Simulation summary

Calculations on a neutral Te vacancy (site 1 of 8) in HfTiGe2Te8 [Cm] (36-atom cell, from the pure elements) with vdW-DF-C09 (remark: doubtful: it includes the strain energy of another functional's geometry) yield a formation enthalpy of 2.2 eV.

Calculations on a neutral Mn vacancy in MnO [R-3m] (28-atom cell, Mn-rich) with vdW-DF (remark: doubtful: it includes the strain energy of another functional's geometry) yield a formation enthalpy of 0.5 eV.

Calculations on a neutral H interstitial in In [No. 166] (27-atom cell, from the pure elements) with vdW-DF-cx (remark: doubtful: it includes the strain energy of another functional's geometry) yield a formation enthalpy of 0.8 eV.

With MACE-MPA-0 (machine-learned potential), we obtain for a neutral vacancy on the Al sublattice (next to 4 As) in ordered AlP0.25As0.5Sb0.25 [No. 156] (32-atom cell, from the pure elements) a formation enthalpy of 3.4 eV.

With DFT (PBEsol), we obtain for a neutral vacancy on the In sublattice (next to 1 P and 3 Sb) in ordered InP0.5Sb0.5 [No. 156] (36-atom cell, from the pure elements) a formation enthalpy of 1.6 eV.

Calculations on a neutral Fe-on-S antisite in arsenopyrite (AsFeS) (36-atom cell, from the pure elements) with DFT (PBEsol) yield a formation enthalpy of 4.2 eV.

With DFT (PBE), we obtain for a neutral Cu interstitial in marcasite-type FeSe2 [Pnnm] (24-atom cell, Fe-rich) (remark: doubtful) a formation enthalpy of 2.2 eV.

Calculations on a neutral B interstitial in ordered Ta0.5Nb0.5N [No. 164] (under +1.2% of biaxial strain in the (0001) plane, 32-atom cell, from the pure elements) with DFT (PBE) yield a formation enthalpy of 3.8 eV.

Calculations on a neutral vacancy on the N sublattice (site 2 of 3) in Hf5N5O2 [No. 12] (36-atom cell, from the pure elements) with DFT (PBE) (remark: doubtful) yield a formation enthalpy of 3.2 eV.

Calculations on a neutral vacancy on the Te sublattice (next to 2 Bi and 1 Sb) in a sheet of BiSbSeTe2 (20-atom cell, from the pure elements) with MACE-MPA-0+D3(BJ) (machine-learned potential) yield a formation enthalpy of 1.2 eV.

With SevenNet-0+D3(BJ) (machine-learned potential), we obtain for a neutral O interstitial in ordered In0.75Ga0.25Se [No. 156] (32-atom cell, from the pure elements) a formation enthalpy of -0.5 eV.

Calculations on a neutral W vacancy (site 1 of 3) in TaW3N4 [C2] (24-atom cell, from the pure elements) with DFT (PBE) yield a formation enthalpy of -2.6 eV.

Calculations on a neutral Al vacancy in TaAl [R-3m] (32-atom cell, Ta-rich) with MACE-MPA-0 (machine-learned potential) yield a formation enthalpy of 2.1 eV.

With DFT-LDA, we obtain for a neutral vacancy on the S sublattice (site 2 of 3) in ordered W0.5Mo0.5S1.5Se0.5 [No. 156] (24-atom cell, from the pure elements) (remark: doubtful: it includes the strain energy of another functional's geometry) a formation enthalpy of 3.5 eV.

Calculations on a neutral vacancy on the Te sublattice (next to 3 As) in As2Ge2Te5 [No. 164] (36-atom cell, from the pure elements) with PBE+rVV10L (remark: doubtful: it includes the strain energy of another functional's geometry) yield a formation enthalpy of 1.7 eV.

Calculations on a neutral native O interstitial in LiNaO [No. 194] (24-atom cell, from the pure elements) with PBE+D3(BJ) (remark: doubtful: it includes the strain energy of another functional's geometry) yield a formation enthalpy of -0.6 eV.

Calculations on a neutral vacancy on the Zn sublattice (next to 1 S and 3 Se) in ordered ZnS0.5Se0.5 [No. 156] (36-atom cell, from the pure elements) with DFT-LDA (remark: doubtful: it includes the strain energy of another functional's geometry) yield a formation enthalpy of 3.4 eV.

Calculations on a neutral vacancy on the Ga sublattice in a sheet of GaSe (36-atom cell, Ga-rich) with PET-OMat-S (machine-learned potential) yield a formation enthalpy of 2.3 eV.

With DFT-LDA, we obtain for a neutral native In interstitial in AsIn [No. 156] (36-atom cell, As-rich) (remark: doubtful: it includes the strain energy of another functional's geometry) a formation enthalpy of 1.8 eV.

With RPBE, we obtain for a neutral vacancy on the Ge sublattice (site 1 of 4) in ordered Si0.5Ge0.5 [No. 156] (32-atom cell, Ge-rich) a formation enthalpy of 3.2 eV.

Calculations on a neutral H interstitial in beta-N4Si3 (28-atom cell, Si-rich) with r2SCAN+D3(BJ) (remark: doubtful: it includes the strain energy of another functional's geometry) yield a formation enthalpy of 4.2 eV.

With DFT-LDA, we obtain for a neutral Al-on-In antisite in Al2InSb6Sc3 [No. 99] (48-atom cell, from the pure elements) (remark: doubtful: it includes the strain energy of another functional's geometry) a formation enthalpy of 0.0 eV.

Calculations on a neutral Ga-on-Se antisite (site 4 of 4) in Ga2SeS [P3m1] (48-atom cell, from the pure elements) with PBE+D3(BJ) yield a formation enthalpy of 3.1 eV.

Calculations on a neutral vacancy on the O sublattice in COSc2 [No. 166] (28-atom cell, from the pure elements) with SevenNet-0 (machine-learned potential) yield a formation enthalpy of 6.1 eV.

With AM05, we obtain for a neutral B interstitial in Au2InGa2 [P63/mmc] (30-atom cell, from the pure elements) (remark: doubtful: it includes the strain energy of another functional's geometry) a formation enthalpy of 2.3 eV.

With MACE-MPA-0 (machine-learned potential), we obtain for a neutral vacancy on the Mg sublattice (site 2 of 2) in ordered Mg0.75Zn0.25S [No. 65] (32-atom cell, from the pure elements) a formation enthalpy of 4.6 eV.

With DFT (PBEsol), we obtain for a neutral vacancy on the Hg sublattice (next to 1 Se and 3 Te) in ordered Hg0.75Zn0.25Se0.5Te0.5 [No. 1] (32-atom cell, from the pure elements) a formation enthalpy of 1.5 eV.

Calculations on a neutral S-on-Se antisite (site 2 of 4) in Pt3SSe4Te [No. 8] (27-atom cell, from the pure elements) with DFT (PBEsol) yield a formation enthalpy of 0.0 eV.

With PBEsol+D3(BJ), we obtain for a neutral Li-on-P antisite in LiPSe2 [No. 9] (under +2.4% of biaxial strain in the (100) plane (on the ordered crystal's own axes), 32-atom cell, from the pure elements) (remark: doubtful: it includes the strain energy of another functional's geometry) a formation enthalpy of -0.1 eV.

Calculations on a neutral vacancy on the N sublattice (site 3 of 8) in ordered Ge0.5Si2.5N4 [No. 6] (28-atom cell, from the pure elements) with DFT (PBEsol) (remark: doubtful) yield a formation enthalpy of 4.5 eV.

With r2SCAN+rVV10, we obtain for a neutral Te vacancy (site 4 of 8) in MoW3Te8 [Pm] (24-atom cell, from the pure elements) (remark: doubtful: it includes the strain energy of another functional's geometry) a formation enthalpy of 2.9 eV.

Calculations on a neutral vacancy on the O sublattice (next to 1 Mg and 3 Zn) in ordered Mg0.5Zn0.5O [No. 156] (32-atom cell, from the pure elements) with PW91 (remark: doubtful: it includes the strain energy of another functional's geometry) yield a formation enthalpy of 4.5 eV.